Simulation summary

When an O atom (neighbours Ga at 1.81 Å (which has 3 O), In at 2.15 Å (5 O), In at 2.18 Å (5 O); 2.79 Å from the defect) at an O vacancy (charge +1; the missing O was bonded to 2 Ga and 2 Zn; nearest metals Ga at 1.7 Å, Ga at 1.9 Å, Zn at 2.5 Å, Zn at 3.3 Å and Zn at 3.7 Å) in low-density amorphous InGaZnO₄ (5.24 g/cm³) is calculated with HSE06 on r2SCAN geometries (remark: not checked against measurements; a learned potential made the glass; this form is never the stable one in HSE06), the isotropic hyperfine interaction constant of the ¹⁷O nucleus is -46.5 MHz, the ¹⁷O hyperfine coupling A_xx (smallest-magnitude principal value) is -35.4 MHz, the ¹⁷O hyperfine coupling A_yy (intermediate-magnitude principal value) is -35.9 MHz and the principal ¹⁷O hyperfine coupling constant of largest magnitude is -68.1 MHz.
We ran rev-vdW-DF2//r2SCAN+rVV10 on the reaction GeH4 → GeH3* + H* on a-Al₂O₃ (7.2 OH/nm²) (A = 1.11 nm² per cell) (remark: r2SCAN+rVV10 missed its lab check on barriers; includes a surface proton's move; one patch of a glass that a learned potential made; the slab has a lower form) and found that its transition-state energy relative to the adsorbed state is 1.32 eV.
We ran scalar-relativistic r2SCAN on the Cs + Ir system (two neutral atoms in free space) (lowest-energy state found, ratio of the interatomic potential to the unscreened nuclear repulsion) (remark: not checked against measurements) and found that its screening function χ at an internuclear separation of 0.4 Å is 0.0583, its screening function χ at an internuclear separation of 0.45 Å is 0.0457, its screening function χ at an internuclear separation of 0.5 Å is 0.0366, its screening function χ at an internuclear separation of 0.6 Å is 0.0245, its screening function χ at an internuclear separation of 0.7 Å is 0.0165 and its screening function χ at an internuclear separation of 0.8 Å is 0.0113.
We ran LAK on Al in place of Ti in the TiN(111)/Hf₀.₅Zr₀.₅O₂ (orthorhombic)/TiN(111) heterostructure with a surplus of 5.6 O per nm² (electrode surface layer at interface 1, local coordination 3×N + 3×O, areal concentration 6.3×10¹³ cm⁻²) (remark: one site in one model) and found that its net Bader charge of the Al atom is 2.56 e.
When the band of the bend of SiH bonded to two Cl and Si (the lower in wavenumber of 2 such; one mode per cell) at the reacting site after the step SiH2Cl2(g) → SiHCl2* + H* (at the two atoms of one dimer (bare Si and bare Si)) on clean (2 × 1) Si(001) surface (in-plane cell area of 2.4 nm²) is calculated with PBEsol (remark: not checked against measurements; the product may have lower forms), the infrared intensity per cell for polarization perpendicular to the surface is 68 km/mol.
We ran PBEsol on Bi segregated at the Σ5 (310)[001] symmetric tilt grain boundary in fcc Au (areal solute density 1/0.54 nm⁻²) (remark: only its sign in r2SCAN was checked against measurements) and found that its change in ideal work of separation per segregant atom, Rice-Wang thermodynamic model, segregant at its most favourable site on either fracture surface (negative if embrittling) is -0.70 eV.
When the elementary step MoOI₃* → MoI₃* + O* on Si-terminated MoSi₂(101̄1) (hexagonal phase) is calculated with optB88-vdW//rev-vdW-DF2 (remark: this method puts whole depositions too far uphill; the surface itself rearranges), the ΔE_rxn (species adsorbed separately) is -0.11 eV.
When the loss of one O atom from adsorbed CH₃C(O)CHC(O)CH₂O to the Cu(111) surface, leaving CH₃C(O)CHC(CH₂)O* and O* is calculated with r2SCAN+rVV10//rev-vdW-DF2 (remark: not checked against measurements), the ΔE_rxn (species adsorbed separately) is -0.10 eV.
We ran ωB97M-V//ωB97X-D3(BJ) on the gas-phase dissociation ZnF(NH2)⁻ → ZnF⁻ + NH2 (remark: not checked against measurements) and found that its dissociation energy at 0 K is 1.79 eV.
We ran r2SCAN+rVV10 on a freestanding Hf₀.₅Zr₀.₅O₂ membrane with (001) faces and 3 cation layers, derived from the polar oIII polymorph (Pca2_1) (polar axis [001], Hf planes alternating with Zr planes, adsorbed F⁻ (positive face) and F on O sites (negative face), each at a coverage of 1 per 26 Å²) (remark: not checked against measurements; the k-mesh can miss a band edge) and found that its χ (bulk CBM, P⁺ surface) is 2.25 eV and its EA (bulk band edge, negative polar face) is 3.58 eV.
We ran B3LYP-D4/C-PCM on the second transition state in the aqueous cleavage of the Zn-O bond of Zn(OH)(H2O)2-OSn(OH)3 (a cluster model of an oxide of In, Ga, Zn or Sn, such as IGZO or ITO) by H2O2 (keeping its O-O bond) (3 further explicit waters, etchant at 1 mol/L, a path on which the metal first binds the new group; at this point: 2 Zn-O bonds break) and found that its Zn–O_LG distance (LG: leaving group) is 2.667 Å and its imaginary frequency magnitude is 84 cm⁻¹.
When the gas-phase dissociative ionization e⁻ + Ge(OH)(hfac) → Ge(hfac) + OH⁺ + 2 e⁻ (hfac: hexafluoroacetylacetonato) is calculated with ωB97M-V//ωB97X-D3(BJ) (remark: not checked against measurements), the minimum energy thermochemically required for the reaction at 0 K is 16.78 eV.
We ran LDA on GaN with dual cation substitution by Mg (16.7%) and Nb (8.33%) in the layered-hexagonal (h-BN-type) phase, layers held planar (zero stress, one Ga₃₆Mg₈Nb₄N₄₈ special quasirandom structure (SQS)) (remark: not checked against measurements) and found that its total energy relative to the wurtzite structure is 302.4 meV per formula unit.
When the gas-phase ion-pair formation e⁻ + i-C3F7OCH3 → CH3OC(CF3)2⁺ + F⁻ + e⁻ (parent molecule: heptafluoroisopropyl methyl ether) is calculated with ωB97M-V//ωB97X-D3(BJ) (remark: not checked against measurements), the minimum energy thermochemically required for the reaction at 0 K is 9.50 eV.
We ran rev-vdW-DF2//r2SCAN+rVV10 on H₂O adsorbed on a clean amorphous HfO₂ surface (coverage 0.84 per nm², reacted: split into OH (on Hf) and H (on O), 1 O-H bond opened) (remark: not checked against measurements; one small patch, and a learned potential made the glass; other products may be lower) and found that its reactive adsorption energy E_ads vs. gas-phase adsorbate (more negative = stronger binding) is -1.66 eV.
When rocksalt-structured GaN with 8.33% of its cation sites taken by Mg and 4.17% by Nb (zero stress, one Ga₄₂Mg₄Nb₂N₄₈ special quasirandom structure (SQS)) is calculated with PBEsol (remark: the same calculation in r2SCAN+rVV10 missed its lab check), the total energy relative to the wurtzite structure is 684.2 meV per formula unit.
We ran HSE06 ΔSCF on r2SCAN+rVV10 geometries on a Ti atom (bonded to 4 I) of gaseous titanium tetraiodide (TiI4) (isolated gas-phase molecule) (remark: its calibration, in a metal, may not carry over; less sure for a transition metal in a compound) and found that its vacuum-referenced Ti 2p3/2 core-level binding energy calibrated against one experimental peak is 463.08 eV.
When polar orthorhombic (Pca21) HfO2 with Ga on 18.8% of the cation sites and compensating vacancies on 4.69% of the O sites (stress-free, one quasi-random Hf26Ga6O61 cell, uniform polarization reversal through the tetragonal structure) is calculated with HSE06 on r2SCAN+rVV10 geometries (remark: not checked against measurements; the tetragonal structure is distorted; the reversed state isn't stable), the barrier toward the tetragonal phase is 10.8 meV per formula unit.
We ran optB88-vdW//r2SCAN+rVV10 on the reaction Hf(NEtMe)4 → Hf(NEtMe)3* + NEtMe* (Hf(NEtMe)4 = tetrakis(ethylmethylamido)hafnium) at a full inhibitor layer of acetic acid (bound by AcOH → C2H3O2* + ½ H2; 7.4 per nm²) on bare W(110) (1.48 nm² cell) (remark: not checked against measurements; a surface atom is drawn up, over an unknown barrier; from a constrained structure, not a true saddle; the inhibitors move aside, over an unknown barrier) and found that its transition-state energy referenced to the reactants at infinite separation is 6.25 eV, its transition-state energy relative to the adsorbed state is 7.15 eV and its ΔE‡ shift of the TS level by the inhibitor (inhibited − uninhibited, best site on each) is 8.93 eV.
When the nitrogen-on-oxygen substitutional defect in amorphous indium-gallium-zinc oxide (In:Ga:Zn molar ratio of 3:2:1) (at an O position whose bonds measured 1.88 and 1.89 Å to Ga and 2.25 and 2.29 Å to In before the defect was created) is calculated with HSE06 (remark: a learned potential made the glass; not checked against measurements, and a related check on crystals missed; one site in one model), the energy change on filling the oxygen vacancy from ½N₂ (charge 0 before and -1 after, Fermi level at the conduction band edge, negative if favourable) is 0.08 eV and the energy change on filling the oxygen vacancy from ½N₂ (charge +2 before and -1 after, Fermi level at the conduction band edge, negative if favourable) is -0.33 eV.
When the model's only O atom bonded to two In and one Hf in the amorphous InGaZnO4 in a stack of amorphous InGaZnO₄ capped with amorphous HfO₂ is calculated with PBEsol on HSE06 geometries (remark: atoms' shifts narrowly missed their lab check; one small model of the interface), the O 1s initial-state CLS with respect to the average line position in the a-InGaZnO₄ interior is -0.10 eV.
When an isolated pair of neutral Mo and I atoms (lowest electronic state found, head-on collision, by centre-of-mass energy) is calculated with scalar-relativistic PBE0 (remark: not checked against measurements), the distance of closest approach at 1 eV is 2.046 Å, the distance of closest approach at 3 eV is 1.959 Å, the distance of closest approach at 10 eV is 1.780 Å, the distance of closest approach at 30 eV is 1.547 Å, the distance of closest approach at 100 eV is 1.248 Å and the distance of closest approach at 300 eV is 0.971 Å.
When the reaction [C5H7O2]* + Ru(EtCp)2 → EtCp* + [C5H7O2]Ru(EtCp) (Ru(EtCp)2 = bis(ethylcyclopentadienyl)ruthenium) at a full inhibitor layer of acetylacetone (enol) (bound by Hacac + NH2* → C5H7O2* + NH3; 3.4 per nm²), less one molecule per cell, on non-crystalline Si₃N₄ with 4.3 surface NH₂ and 4.3 surface NH per square nanometer (supercell area 1.16 nm², p_gas = 10 Pa) is calculated with transition-state theory on HSE06-D3(BJ)//r2SCAN+rVV10 (remark: not checked against measurements; from a constrained structure, not a true saddle; its edge-sharing tetrahedra may be unusually reactive; one patch of a glass that a learned potential made; the slab has a lower form; with estimated vibrations), the log10 of the rate constant from the adsorbed state in s⁻¹ at 250 °C is -53.6.
When Tc on Al's site in wurtzite AlN (P63mc) (in its lowest form at each charge) is calculated with DD-r2SCAN (remark: not checked against measurements), the trap level E_t − E_v (2+/+) is 2.36 eV, the pressure coefficient of the energy separation from the VBM up to the (+2/+1) level is -4 meV/GPa and the pressure coefficient of the (+2/+1) transition level relative to the conduction band, as depth below the CBM is 47 meV/GPa.